Within DFT (r2SCAN), AuScGe [#186] is found to have a shear modulus of 51 GPa and a Young's modulus of 132 GPa.
Within DFT (r2SCAN), B1 CaS is found to have a shear modulus of 43 GPa and a Young's modulus of 105 GPa.
Within DFT (r2SCAN), SnAu2Sc2 [#127] is found to have a shear modulus of 45 GPa and a Young's modulus of 117 GPa.
Zn16S15Br [#217] was studied in DFT (r2SCAN), where its shear modulus equals 27 GPa and its Young's modulus equals 72 GPa.
TiSi31 [#217] was studied in DFT (r2SCAN), where its shear modulus equals 55 GPa and its Young's modulus equals 137 GPa.
Within DFT (r2SCAN), zinc-blende GaAs [F-43m] is found to have a shear modulus of 48 GPa and a Young's modulus of 117 GPa. Experimentally, it has a shear modulus of 47 GPa (polycrystal, 298 K) and a Young's modulus of 119 GPa (single crystal).
AlAuSc [#190] was studied in DFT (r2SCAN), where its shear modulus equals 40 GPa and its Young's modulus equals 108 GPa.
ordered ZnTe0.0625S0.9375 [#217] was studied in DFT (r2SCAN), where its shear modulus equals 35 GPa and its Young's modulus equals 91 GPa.
Within DFT (r2SCAN), ScAu2 [I4/mmm] is found to have a shear modulus of 52 GPa and a Young's modulus of 137 GPa.